First-principles data

MgVO3 (space group Cmcm), (010) surface, 20.3 Å film
functional: PBEsol
ionization potential (IP): 4.45 eV

Bi3 C2 Sc6 (space group I4/mmm)
functional: r2SCAN
mean atomic volume: 21.8 A^3/atom

Cu2Ga4P2Se3S (space group C2)
functional: PBEsol
bulk modulus K: 78 GPa

Sc3Fe2RuSi3 (space group Amm2)
functional: PBEsol
formation energy per atom: -0.78 eV/atom

Ga3 Pd1 Sc4 (space group Pmm2), Ta-for-Sc substitution (next to 7 Ga), site fraction 1/16
functional: r2SCAN+SOC
mean density of states in a window of roughly ±0.4 eV centred on EF: 0.699 states/eV per atom

Mg1 S3 Zn2 (space group Imm2), (010) slab, 5.8 Å thick film
functional: HSE06
theoretical minimum vertical band gap: 3.896 eV

Ga1 In3 P4 (space group Pm-3m)
functional: PET-MAD-S 1.6 (machine-learned potential)
formation energy per atom: -0.05 eV/atom

tetragonal PbTiO3 (space group P4mm), Cu substituting for Ti, 1 in 8
functional: HSE06
remark: doubtful: the moment doesn't fit the electron count, so bands are partly filled on this k-mesh
theoretical width of the largest electronic gap close to EF: 1.428 eV
theoretical E_LUMO − E_HOMO: 0.000 eV
net spin magnetic moment per cell: 2.5 μB
maximum site-projected spin moment: 1.045 μB

Al2 Fe2 Ir2 Ti1 Zr1 (space group P-4m2), neutral Ir-on-Al antisite (site 1 of 2), 32 atoms per supercell
functional: r2SCAN+rVV10
remark: doubtful: the moment doesn't fit the electron count, so bands are partly filled on this k-mesh
theoretical E_LUMO − E_HOMO: 0.000 eV

Ca2 Pd9 Sb4 (space group P-3m1), neutral missing Pd atom (next to 3 Ca, 5 Pd and 3 Sb), 45 atoms per supercell
functional: r2SCAN
average displacement of first-nearest-neighbor atoms away from the defect site: -0.051 Å
maximum host-atom displacement: 0.861 Å

Bi1 Ni1 Sn1, film, in (11-20) orientation,, ~8 Å thick, indexed on the ordered crystal's axes
functional: HSE06
theoretical band gap: 0.00 eV

Ga3 Ru1 Y1 (space group Pm-3m), Al-for-Ga substitution (14-fold site), site fraction 1/18
functional: HSE06
energy of substitution: 0.27 eV